Q: What does DFT-PBE give for the (010) surface plane of GeSi5W3 (Cm) (4.6 Å thin film) (remark: doubtful: it includes the strain energy of another functional's geometry)?
A: The surface energy is 2.12 J/m2.